Calculated properties

interstitial H in amorphous In-Sn-Zn oxide (In:Sn:Zn = 3:1:2), 145-atom sample no. 2 by HSE06 hybrid DFT (remark: a learned potential made the glass; the activation energy is too high, to judge by measurements on In-Ga-Zn oxides) => E<sub>m</sub> (long-range, from the deepest site), q = +1 1.04 eV
interstitial H in non-crystalline In-Sn oxide of metal ratio In:Sn = 9:1, mean over samples by DD-PBE0 (remark: a learned potential made the glass; the activation energy is too high, to judge by measurements on In-Ga-Zn oxides) => E<sub>m</sub> (long-range, from the deepest site), q = +1 1.24 eV
interstitial H in non-crystalline In-Ga oxide of metal ratio In:Ga = 1:2, 180-atom sample no. 2 by DD-PBE0 (remark: a learned potential made the glass; the activation energy is too high, to judge by measurements) => E<sub>m</sub> (long-range, from the deepest site), q = +1 1.21 eV
interstitial H in amorphous In-Sn-Zn oxide (In:Sn:Zn = 1:1:1), 150-atom sample no. 4 by HSE06 hybrid DFT (remark: a learned potential made the glass; the activation energy is too high, to judge by measurements on In-Ga-Zn oxides) => E<sub>m</sub> (long-range, from the deepest site), q = +1 1.29 eV
interstitial H in amorphous In-Ge oxide (In:Ge = 5:1), 155-atom sample no. 4 by DD-PBE0 (remark: a learned potential made the glass; the activation energy is too high, to judge by measurements on In-Ga-Zn oxides) => E<sub>m</sub> (long-range, from the deepest site), q = +1 1.18 eV
interstitial hydrogen in amorphous indium gallium zinc oxide (In:Ga:Zn = 5:1:3), 168-atom sample no. 4 by HSE06 (relaxed in HSE06) (remark: a learned potential made the glass; the activation energy is too high, to judge by measurements) => E<sub>m</sub> (long-range, from the deepest site), q = +1 1.19 eV
interstitial H in amorphous In-Si oxide (In:Si = 5:1), 155-atom sample no. 1 by DD-PBE0 (remark: a learned potential made the glass; the activation energy is too high, to judge by measurements on In-Ga-Zn oxides) => E<sub>m</sub> (long-range, from the deepest site), q = +1 1.20 eV
V_O defect in amorphous In<sub>2</sub>O<sub>3</sub>, 180-atom sample no. 6 by r2SCAN meta-GGA (remark: a learned potential made the glass; not checked against measurements; corrected for the glass's own relaxation) => E<sub>m</sub> (long-range, from the deepest site), q = +2 1.16 eV
interstitially incorporated H in amorphous In–Ga–Sn–Zn–O (atomic ratio In:Ga:Sn:Zn = 2:1:1:2), 145-atom sample no. 5 by HSE06 hybrid DFT (remark: a learned potential made the glass; the activation energy is too high, to judge by measurements on In-Ga-Zn oxides) => E<sub>m</sub> (long-range, from the deepest site), q = +1 1.39 eV
interstitial hydrogen in amorphous indium gallium zinc oxide (In:Ga:Zn = 3:1:1), 168-atom sample no. 2 by DD-PBE0 (remark: a learned potential made the glass; the activation energy is too high, to judge by measurements) => E<sub>m</sub> (long-range, from the deepest site), q = +1 1.31 eV
interstitial H in non-crystalline In-Ti oxide of metal ratio In:Ti = 5:1, mean over samples by HSE06 (relaxed in HSE06) (remark: a learned potential made the glass; the activation energy is too high, to judge by measurements on In-Ga-Zn oxides) => E<sub>m</sub> (long-range, from the deepest site), q = +1 1.37 eV
interstitial H in non-crystalline In-W oxide of metal ratio In:W = 14:1, 156-atom sample no. 4 by HSE06 (relaxed in HSE06) (remark: a learned potential made the glass; the activation energy is too high, to judge by measurements on In-Ga-Zn oxides) => E<sub>m</sub> (long-range, from the deepest site), q = +1 1.17 eV
interstitial H in amorphous In-Ga oxide (In:Ga = 2:1), 180-atom sample no. 3 by HSE06 (relaxed in HSE06) (remark: a learned potential made the glass; the activation energy is too high, to judge by measurements) => E<sub>m</sub> (long-range, from the deepest site), q = +1 1.36 eV